DFT-r2SCAN run on Nb2Sn2O7 (space group P2/c, monoclinic) finished: shear modulus = 19 GPa, Young's modulus = 48 GPa
DFT-r2SCAN run on PbBaO2 (space group C2/c, monoclinic), (11-2) surface finished: surface energy = 0.3 J/m²
r2SCAN+rVV10 run on Ac3SiO2N3 (space group P-1, triclinic), non-spin-polarized finished: volume = 16 Å³ per atom
r2SCAN+rVV10 run on Al4NiCs2Si2 (space group P-3m1, trigonal) finished: density = 3.27 g/cm³, energy above competing phases = 113 meV/atom, cohesive energy = 3.61 eV/atom, states at Fermi level = 0.39 per eV per atom
DFT-PBEsol run on Na2O2 (space group Cmce, orthorhombic) finished: net magnetic moment = 0.0 μB per atom
r2SCAN+U+rVV10 run on Cu9O10 (space group P-1, triclinic) finished: largest atomic moment = 0.65 μB, magnetisation = 0.00 T, lead of parallel spins over the best other order = -59 meV per magnetic atom
r2SCAN+rVV10 run on Cd12Hg2GdLiS16 (space group Cm, monoclinic) finished: volume = 25 Å³ per atom
DFT-HSE06 run on Mg2RbCs2Cl7 (space group I4/mmm, tetragonal) finished: calculated least direct gap = 6.39 eV